Calculated properties

With r²SCAN, we obtain for Cu8Au4Ga [Pmm2, no. 25] a g(EF) of 0.26 per eV per atom.